| formula | symmetry | functional | remark | result |
|---|---|---|---|---|
| InSnF5 | Immm | r2SCAN meta-GGA | - | volume 20.5 Å³/atom |
| CaTi2O5 | No. 5 | r2SCAN+rVV10 | - | computed band gap E_g 2.54 eV |
| CdPbSnS3 | No. 31 | r2SCAN meta-GGA | - | orientationally averaged effective hole mass (harmonic average) 0.447 m₀; modulus of rigidity (Hill average) 20.44 GPa; polycrystalline Young's modulus (Hill) 52.61 GPa; largest normal-mode wavenumber at the simulation cell's Brillouin-zone center 266.0 cm^-1; excess enthalpy over a mechanical mixture of Pmmn Pb2SnS3 and Pmmn Cd2SnS3 -6.564 meV/atom; ν_VRH 0.287 |
| FrKCl2 | No. 166 | GGA-PBEsol | doubtful | orientationally averaged effective hole mass (harmonic average) 1.476 m₀ |